Simulation summary

PBEsol on HSE06 geometries gives the Ca-Ca pair (CaAl–CaAl) in wurtzite AlN in P6_3mc (charge +1, spin 3/2, about C1 symmetry, nucleus: Al with 4 N at 1.86 to 1.90 Å, 3.92 Å from the atom with the most spin) (remark: the ground state is unsure; the isotropic part lacks core polarization) an isotropic hyperfine parameter a for ²⁷Al of -6.42 MHz and a ²⁷Al anisotropic hyperfine constant b (A∥ = a + 2b) of 0.14 MHz.